First-principles data

compound, case, theory, remark, d_avg of the bonds involved in the stretching mode [Å], "interatomic force constant along the bond axis, from the Cartesian Hessian [eV/Å²]", length of the H···N hydrogen bond [Å]
(101)-oriented alpha-cristobalite SiO2 with 4.9 Q3 Si-OH surface sites per nm², "band of the O-H stretch of hydrogen-bonded OH bonded to Si (one mode per cell) at the reacting site after the step O-HfBr3* + NH3 → O-HfBr2(NH2)* + HBr (earlier: HfBr4 binds at O-H and loses Br as HBr), lateral cell size 1.6 nm²", r2SCAN+rVV10, the product may have lower forms, 0.994, 34.5, 1.82